Simulation summary

ScV2MoC3H (01-18) (space group #160) by r²SCAN → surface energy 1.76 J/m²